DFT (r2SCAN) run on InGaZnO₄ (IGZO) (P2/m, no. 10), Va_O–Ga_Zn pair, with its cations ordered, on the O site with 2 Ga + 2 Zn neighbours at a mean 1.99 Å, net spin 1 μB at charge +2 and 0 μB at charge +1, in a metastable form at charge +2 (remark: one charge is never the lowest (negative U); the pair isn't bound at some charges; such barriers missed their lab check, and real ones can be far lower) finished: E_b (Marcus), electron capture, q = +2 = 0.00 eV, classical h⁺ capture barrier (CCD curve crossing, q_initial = +1) = 0.05 eV, Marcus barrier height for hole trapping at the defect with charge +1 = 0.03 eV